BaAu$_2$GeSe$_4$ (#20), carriers: electrons
functional: hybrid DFT (HSE06)
HSE06 conduction-band effective mass in the light-mass direction: 0.33 m0
effective mass m* of electrons along the axis of largest mass from the HSE06 hybrid functional: 1.00 m0
assured conduction-band density of states effective mass at the HSE06 level: 0.50 m0
HSE06 conduction-band complexity factor: 1
assured Fermi surface complexity factor for electrons from HSE06: 1
minimum same-k energy spacing from the lowest conduction band to the next near the conduction band minimum in HSE06: 0.52 eV

AgInSnS$_4$ (#91), carriers: both
functional: hybrid DFT (HSE06)
HSE06 conduction-band effective mass in the light-mass direction: 0.16 m0
effective mass m* of electrons along the axis of largest mass from the HSE06 hybrid functional: 0.16 m0
assured conduction-band density of states effective mass at the HSE06 level: 0.15 m0
HSE06 conduction-band complexity factor: 0.9
assured Fermi surface complexity factor for electrons from HSE06: 0.9
minimum same-k energy spacing from the lowest conduction band to the next near the conduction band minimum in HSE06: 0.39 eV

PbTi$_3$O$_7$ (#11)
functional: hybrid DFT (HSE06)
HSE06 conduction-band effective mass in the light-mass direction: 1.34 m0
minimum same-k energy spacing from the lowest conduction band to the next near the conduction band minimum in HSE06: 0.01 eV
assured Fermi surface complexity factor for electrons from HSE06: 2.9
assured conduction-band density of states effective mass at the HSE06 level: 5.61 m0
minimum direct CB1–CB2 splitting near the CBM (HSE06, up to 5 eV): 0.01 eV
average effective mass of the heavier carrier (HSE06): 3.36 m0

BaZn(BO$_3$)F (#174), carriers: both
functional: hybrid DFT (HSE06)
HSE06 conduction-band effective mass in the light-mass direction: 0.48 m0
effective mass m* of electrons along the axis of largest mass from the HSE06 hybrid functional: 0.51 m0
conduction-band DOS effective mass from HSE06: 0.49 m0
assured conduction-band density of states effective mass at the HSE06 level: 0.49 m0
HSE06 conduction-band complexity factor: 1
assured Fermi surface complexity factor for electrons from HSE06: 1

ZnAlAsSe (R3m), carriers: electrons
functional: hybrid DFT (HSE06)
HSE06 conduction-band effective mass in the light-mass direction: 0.14 m0
effective mass m* of electrons along the axis of largest mass from the HSE06 hybrid functional: 0.16 m0
conduction-band DOS effective mass from HSE06: 0.15 m0
assured conduction-band density of states effective mass at the HSE06 level: 0.15 m0
HSE06 conduction-band complexity factor: 0.9
assured Fermi surface complexity factor for electrons from HSE06: 0.9

Ag$_2$HgGeSeS$_3$ (#8), carriers: electrons
functional: hybrid DFT (HSE06)
HSE06 conduction-band effective mass in the light-mass direction: 0.16 m0
effective mass m* of electrons along the axis of largest mass from the HSE06 hybrid functional: 0.18 m0
assured conduction-band density of states effective mass at the HSE06 level: 0.16 m0
HSE06 conduction-band complexity factor: 0.9
assured Fermi surface complexity factor for electrons from HSE06: 0.9
minimum same-k energy spacing from the lowest conduction band to the next near the conduction band minimum in HSE06: 2.06 eV

BaZnBe$_2$O$_4$ (#190), carriers: electrons
functional: hybrid DFT (HSE06)
HSE06 conduction-band effective mass in the light-mass direction: 0.47 m0
effective mass m* of electrons along the axis of largest mass from the HSE06 hybrid functional: 0.95 m0
assured conduction-band density of states effective mass at the HSE06 level: 0.58 m0
HSE06 conduction-band complexity factor: 1
assured Fermi surface complexity factor for electrons from HSE06: 1
minimum same-k energy spacing from the lowest conduction band to the next near the conduction band minimum in HSE06: 0.29 eV

Ba2TiO4 (P21/c), carriers: electrons
functional: hybrid DFT (HSE06)
HSE06 conduction-band effective mass in the light-mass direction: 0.51 m0
effective mass m* of electrons along the axis of largest mass from the HSE06 hybrid functional: 1.32 m0
assured conduction-band density of states effective mass at the HSE06 level: 0.78 m0
HSE06 conduction-band complexity factor: 1
assured Fermi surface complexity factor for electrons from HSE06: 1
minimum same-k energy spacing from the lowest conduction band to the next near the conduction band minimum in HSE06: 0.17 eV

rhombohedral lanthanum gallium oxide (#167), carriers: electrons
functional: hybrid DFT (HSE06)
HSE06 conduction-band effective mass in the light-mass direction: 0.37 m0
effective mass m* of electrons along the axis of largest mass from the HSE06 hybrid functional: 0.57 m0
assured conduction-band density of states effective mass at the HSE06 level: 0.49 m0
HSE06 conduction-band complexity factor: 1
assured Fermi surface complexity factor for electrons from HSE06: 1
minimum same-k energy spacing from the lowest conduction band to the next near the conduction band minimum in HSE06: 0.57 eV

Ag$_2$ZnSiTe$_4$ (#82), carriers: electrons
functional: hybrid DFT (HSE06)
HSE06 conduction-band effective mass in the light-mass direction: 0.13 m0
effective mass m* of electrons along the axis of largest mass from the HSE06 hybrid functional: 0.14 m0
assured conduction-band density of states effective mass at the HSE06 level: 0.13 m0
HSE06 conduction-band complexity factor: 0.9
assured Fermi surface complexity factor for electrons from HSE06: 0.9
minimum same-k energy spacing from the lowest conduction band to the next near the conduction band minimum in HSE06: 0.84 eV

MgNiBr$_4$ (#12), carriers: electrons
functional: hybrid DFT (HSE06)
remark: without spin-orbit coupling
HSE06 conduction-band effective mass in the light-mass direction: 1.33 m0
assured conduction-band density of states effective mass at the HSE06 level: 4.52 m0
HSE06 conduction-band complexity factor: 5.4
assured Fermi surface complexity factor for electrons from HSE06: 1.1
minimum same-k energy spacing from the lowest conduction band to the next near the conduction band minimum in HSE06: 0.01 eV
minimum direct CB1–CB2 splitting near the CBM (HSE06, up to 5 eV): 0.01 eV

Na$_2$HgSnSe$_4$ (#82), carriers: electrons
functional: hybrid DFT (HSE06)
HSE06 conduction-band effective mass in the light-mass direction: 0.25 m0
effective mass m* of electrons along the axis of largest mass from the HSE06 hybrid functional: 0.25 m0
conduction-band DOS effective mass from HSE06: 0.24 m0
assured conduction-band density of states effective mass at the HSE06 level: 0.24 m0
HSE06 conduction-band complexity factor: 0.9
assured Fermi surface complexity factor for electrons from HSE06: 0.9

Ba$_3$La$_4$O$_9$ (#146), carriers: electrons
functional: hybrid DFT (HSE06)
HSE06 conduction-band effective mass in the light-mass direction: 0.53 m0
effective mass m* of electrons along the axis of largest mass from the HSE06 hybrid functional: 0.63 m0
assured conduction-band density of states effective mass at the HSE06 level: 0.57 m0
HSE06 conduction-band complexity factor: 0.9
assured Fermi surface complexity factor for electrons from HSE06: 0.9
minimum same-k energy spacing from the lowest conduction band to the next near the conduction band minimum in HSE06: 1.06 eV

orthorhombic CaTiO3 (Pnma), carriers: electrons
functional: hybrid DFT (HSE06)
HSE06 conduction-band effective mass in the light-mass direction: 0.71 m0
effective mass m* of electrons along the axis of largest mass from the HSE06 hybrid functional: 1.03 m0
assured conduction-band density of states effective mass at the HSE06 level: 1.29 m0
HSE06 conduction-band complexity factor: 1.8
assured Fermi surface complexity factor for electrons from HSE06: 1.8
minimum same-k energy spacing from the lowest conduction band to the next near the conduction band minimum in HSE06: 0.02 eV

Ga4GeSb2Te (I-4), carriers: electrons
functional: hybrid DFT (HSE06)
HSE06 conduction-band effective mass in the light-mass direction: 0.06 m0
effective mass m* of electrons along the axis of largest mass from the HSE06 hybrid functional: 0.08 m0
assured conduction-band density of states effective mass at the HSE06 level: 0.05 m0
HSE06 conduction-band complexity factor: 1
assured Fermi surface complexity factor for electrons from HSE06: 0.9
minimum same-k energy spacing from the lowest conduction band to the next near the conduction band minimum in HSE06: 0.31 eV